{"compound": "bare molybdenum (110) substrate", "system": "band of the in-plane vibration of H bonded to three Mo (mixed with the up-and-down vibration of H bonded to three Mo; 2 modes per cell) at the reacting site before the step SiH3* → SiH2* + H* (earlier: SiH4 dissociates at its bond to H), 1.1 nm² supercell", "method": "DFT-PBEsol", "remark": "not checked against measurements", "integrated IR absorption intensity per cell, polarised along the surface normal [km/mol]": 0.1}
{"compound": "amorphous HfO2 with 6.7 OH per nm²", "system": "band of the antisymmetric Mo-O stretch of O bonded to Hf and Mo (one mode per cell) at the reacting site after the step O-H* + MoO2Cl2 → O-MoO2Cl* + HCl, 1.2 nm² cell", "method": "rev-vdW-DF2", "remark": "not checked against measurements; one small patch, and a learned potential made the glass; the product may have lower forms", "integrated IR absorption intensity per cell, polarised along the surface normal [km/mol]": 12}